Simulation summary

r2SCAN meta-GGA run on iridium in #225, I interstitial, ground-state configuration, I adjacent to 6 Ir finished: shortest iodine-iridium distance = 2.36 angstrom, shortest distance from I to any Ir site of the undistorted host lattice = 1.93 angstrom
r2SCAN meta-GGA run on interstitial H in amorphous In-Ga oxide (In:Ga = 1:1), 180-atom sample no. 5, Fermi level at the conduction band minimum, against ½H2 (remark: a learned potential made the glass; not checked against measurements) finished: formation energy at the most stable site in charge state +1 = -1.26 eV, formation energy E_f at the most favorable site for charge -1, with the -1 state restricted to the hydride = 1.03 eV
r2SCAN+rVV10 run on single-layer SnSe2 stacked on polar single-layer In2S3 with the α-In2Se3 structure, 1×1 on 1×1 supercell, polar layer strained to match, polarization pointing away from SnSe2, which sits on the sixfold-coordinated side (remark: not checked against measurements) finished: interlayer E_bind = 16.12 meV/Å², vdW gap d_vdW (atomic plane to atomic plane) = 3.070 angstrom, electrostatic potential difference (top vacuum minus bottom vacuum) = -1.611 V, Δne (polar layer → SnSe2) = -1.17 ×10¹² cm⁻²
HSE06 on r2SCAN geometries run on amorphous 1:1:2 indium-gallium-zinc oxide, O atom (bonded to 1 Ga and 2 Zn; 3.16 Å from the defect) at interstitial H (charge -1; as a hydroxyl; nearest metals Zn at 2.5 Å, Zn at 2.6 Å, Ga at 2.9 Å, In at 3.4 Å and Ga at 3.5 Å) (remark: such values missed their lab check; a learned potential made the glass; metals trap two of the electrons, and in HSE06 such forms are almost never as stable as charge +1; the sign means little, as η is near 1) finished: ¹⁷O QCC (C_Q) = 4.61 MHz
HSE06 hybrid DFT run on alpha-quartz SiO2 in P3221, Mg on Si's site, net spin 1 μB at charge +1 and 0 μB at charge 0 (remark: it has rearranged away from the named sites; the same atoms are lower as another defect; such values missed their lab check) finished: emission FWHM at 0 K for electron capture in charge state +1 = 0.67 eV
harmonic transition-state theory on optB88-vdW//rev-vdW-DF2 run on surface reaction SiBr2_ads → SiBr_ads + Br_ads on C54-type TiSi2(131) terminated by both Si and Ti atoms (axis convention a < b < c) (remark: the same calculation in rev-vdW-DF2 missed its lab check on barriers; a lower minimum than the products' lies just after the saddle; no saddle, as the path falls straight to the products; a reactant or product has no intact minimum) finished: log10(k_rev/s⁻¹) at 300 °C, per site at unit coverages = 13.0
r2SCAN + one-dimensional multiphonon theory with HSE06 coupling run on monoclinic gallium oxide, O-site vacancy, O site surrounded by 3 Ga atoms averaging 1.87 Å away, m_tot(q = +1) = 1 μB, m_tot(q = 0) = 0 μB, q = +1 not in its ground-state configuration (remark: one charge is never the lowest (negative U); the host also self-traps holes; from an extrapolated curve; such values missed their lab check badly, and real capture can be far faster) finished: direct multiphonon hole capture cross-section at 300 K, charge state 0 = 3.6e-15 cm²
HSE06 hybrid DFT run on HfSiO4 in I41/amd, vacancy of O, charge +1, spin 1/2, about Cs symmetry, nucleus: Hf with 7 O at 2.02 to 2.26 Å, 3.74 Å from the atom with the most spin (remark: this charge is never the stable one; the isotropic part lacks core polarization) finished: smallest-magnitude principal value of the ¹⁷⁷Hf hyperfine tensor = 14.2 MHz, intermediate-magnitude principal value of the ¹⁷⁷Hf hyperfine tensor = 15.2 MHz, ¹⁷⁷Hf A-tensor eigenvalue of largest magnitude = 25.5 MHz
r2SCAN ΔSCF on r2SCAN+rVV10 geometries run on HfO2 (amorphous, 6.7 surface OH per nm²), C atom (bonded to H, O and C) of intact adsorbed benzaldehyde, coverage = 0.84/nm2 (remark: not checked against measurements; one small patch, and a learned potential made the glass) finished: initial-state part of the C 1s shift (relative to C bonded to H, O and C in gaseous benzaldehyde) = 0.63 eV
scalar-relativistic r2SCAN run on isolated neutral Mo–Xe diatomic system, lowest-lying state found, measured from the free-atom dissociation limit (remark: not checked against measurements) finished: E_int at R = 1.4 Å = 60.37 eV, E_int at R = 1.5 Å = 41.16 eV, E_int at R = 1.6 Å = 28.21 eV, E_int at R = 1.8 Å = 13.46 eV, E_int at R = 2 Å = 6.640 eV, E_int at R = 2.2 Å = 3.471 eV
rev-vdW-DF2 run on PF3 on the (110) surface of molybdenum precovered with 4.6 nitrogen atoms per nm², A = 1.75 nm² (remark: this method missed its lab check on clean surfaces; the search may have missed a lower arrangement of the layer; the clean surface's cell may differ in width) finished: adsorption energy penalty vs. the clean surface (positive = weaker binding) = -0.05 eV
r2SCAN meta-GGA run on amorphous In-Zn-O with In:Zn = 1:5, interstitial H (charge 0; as H on metal; nearest metals Zn at 1.7 Å, Zn at 1.7 Å, Zn at 2.6 Å, Zn at 2.8 Å and Zn at 2.9 Å) (remark: not checked against measurements; a learned potential made the glass; this form is never the stable one in HSE06) finished: In, Ga and H hyperfine-induced ESR width (SD of the full spectrum about its centre) = 12.6 mT, square root of the second central moment of the full EPR spectrum due to In, Ga and H hyperfine interactions without the nucleus contributing most = 3.8 mT, normalized participation ratio of the spin density (~150-atom cell) = 0.063